Compound; Symmetry; Case; Functional; Remark; Result
Rb2Ag2GeS4; C2/c; Ca atom occupying an Ag lattice site (Ca_Ag) (site 1 of 2), 1 of 8 replaced; HSE06 hybrid DFT; doubtful: it includes the strain energy of another functional's geometry; substitution energy -1.49 eV
NiTeO4 (110) surface; Imma; 8.5 Å slab; DFT (PBEsol); "not the ground state; doubtful: the cell isn't fully relaxed"; total magnetic moment per atom 0.17 μB per atom